DFT results

Calculations on CaGaB3O7 (space group Cmme) with DD-r2SCANH with spin-orbit coupling yield a calculated VBM–CBM gap of 8.49 eV.
With DFT-HSE06, we obtain for KNaSb2O6 (space group R-3) a calculated VBM–CBM gap of 3.98 eV.
With DFT-HSE06, we obtain for RuC2O2F2 (space group Cmce) a calculated VBM–CBM gap of 3.20 eV.
Calculations on orthorhombic KBiTa4O4F16 (space group Pnn2, no. 34) with r2SCANh yield a calculated VBM–CBM gap of 5.88 eV.
Calculations on chalcopyrite CuBSe2 with DFT-HSE06 yield a calculated VBM–CBM gap of 2.38 eV.
Calculations on rhombohedral ZnBeSiO4 (space group R-3, no. 148) with DFT-HSE06 yield a calculated VBM–CBM gap of 5.00 eV.
Calculations on ZnIn3SnN5 (space group P21) with r2SCAN+rVV10 yield a calculated VBM–CBM gap of 0.21 eV.
Calculations on rhombohedral Hf4BiN2 (space group R-3m, no. 166) with HSE06+D3 yield a calculated VBM–CBM gap of 0.00 eV.
Calculations on tetragonal ScHS (space group P42mc, no. 105) with DFT-HSE06 yield a calculated VBM–CBM gap of 2.43 eV.
Calculations on tetragonal Al2GeTe (space group I-42d, no. 122) with DFT-r2SCAN yield a calculated VBM–CBM gap of 1.36 eV.
With DFT-HSE06, we obtain for tetragonal Ga2GeSe (space group I-42d, no. 122) a calculated VBM–CBM gap of 1.10 eV.
With GW (G0W0@r2SCAN), we obtain for triclinic Sn(NH3)ICl (space group P1, no. 1) (start: r²SCAN) a calculated VBM–CBM gap of 4.44 eV.